Calculated properties

| Crystal | Case | Theory | Remark | Result |
|---|---|---|---|---|
| gaseous FeOCl2 | name: dichlorooxoiron | CCSD(T)//ωB97X-D3(BJ) | not checked against measurements; spin-contaminated | electron affinity at the fixed neutral geometry 3.47 eV |
| gaseous RuCl3Br | name: bromotrichlororuthenium | B2GP-PLYP-D3(BJ)//ωB97X-D3(BJ) | not checked against measurements; a ground state's spin is unsure; spin-contaminated | electron affinity at the fixed neutral geometry 2.71 eV |
| gaseous Co(C2Me2)(CO)(NO) | name: (2-butyne)(carbonyl)(nitrosyl)cobalt | PBE0-D3(BJ)//ωB97X-D3(BJ) | not checked against measurements; the double hybrid and the other functionals disagree | electron affinity at the fixed neutral geometry 0.41 eV; EA (adiabatic) 0.64 eV |
| gaseous GeCl2(NEt2) | name: dichloro(diethylamido)germanium | ωB97M-V//ωB97X-D3(BJ) | not checked against measurements | electron affinity at the fixed neutral geometry 2.13 eV; EA (adiabatic) 3.08 eV; anion vertical detachment energy 3.79 eV |
| gaseous Ru(O2CH) | name: (formato)ruthenium | r2SCAN-D4//ωB97X-D3(BJ) | not checked against measurements; not a one-electron transition, so may not be a spectrum's first strong band | electron affinity at the fixed neutral geometry 1.13 eV; anion vertical detachment energy 1.51 eV |
| gaseous SnMeI | name: iodo(methyl)tin | r2SCAN-D4//ωB97X-D3(BJ) | not checked against measurements; probably a little low, as the bonds to iodine come out too short | electron affinity at the fixed neutral geometry 1.25 eV; anion vertical detachment energy 1.47 eV |
| gaseous CuI | name: copper monoiodide | ωB97M-V//ωB97X-D3(BJ) | not checked against measurements; probably a little low, as the bonds to iodine come out too short | electron affinity at the fixed neutral geometry 1.26 eV; anion vertical detachment energy 1.44 eV |
| gaseous Ni(vtms)(CO)2 | name: dicarbonyl(vinyltrimethylsilane)nickel | ωB97M-V//ωB97X-D3(BJ) | not checked against measurements | electron affinity at the fixed neutral geometry 0.13 eV; EA (adiabatic) 0.38 eV; anion vertical detachment energy 0.71 eV |